DFT results

GaSb in F-43m, intrinsic stacking fault on (111), in a short supercell
functional: r2SCAN meta-GGA
expansion normal to the fault plane: 0.036 Å

a 2-atom Rh cluster on bare ZrN(100), lowest form found, unreacted with the surface
functional: RPBE
remark: the same calculation in r2SCAN+rVV10 missed its lab check
average adatom–adatom binding energy per atom of the cluster, isolated-adatom reference (positive = attractive): 0.22 eV
adatom detachment energy (one atom, final state an isolated adatom): 0.44 eV
formation energy per metal atom (reference: bulk metal): 0.83 eV
per-atom atomization energy of the supported cluster, to free atoms and the bare surface: 4.15 eV